First-principles data

Within GGA-PBEsol, NaLiNb$_4$O$_{10}$ in C2/m is found to have a mean distance from Na to its 12 nearest neighbours of 2.797 Å and a mean distance from Li to its 12 nearest neighbours of 2.793 Å.